An O atom (neighbours Zn at 2.07 Å (which has 4 O), In at 2.11 Å (4 O), In at 2.12 Å (4 O), Zn at 2.23 Å (4 O); 2.32 Å from the defect) at an O vacancy (charge +2; the missing O was bonded to 3 In and 1 Zn; nearest metals In at 2.3 Å, In at 2.4 Å, In at 2.7 Å, Zn at 2.8 Å and Zn at 3.2 Å) in a-InZnO (In:Zn = 1:5) (1 eV line broadening, absolute energy scale set by the measured peak of ZnO) was studied in LAK with a full core hole on r2SCAN geometries (remark: such values missed their lab check; a learned potential made the glass), where its onset energy of the oxygen K-edge NEXAFS spectrum at the 0.25 Mb level equals 531.39 eV, its centre of gravity of the oxygen K-edge X-ray absorption spectrum over 528–548 eV equals 538.07 eV, its E_peak (O K-edge XAS, peak 1 of 4) equals 534.1 eV, its O K-edge absorption peak energy (2nd of 4 peaks) equals 535.9 eV, its O K-edge XAS peak energy E_peak (3rd of 4) equals 544.7 eV and its O K-edge XAS peak position (4th of 4 peaks) equals 546.7 eV.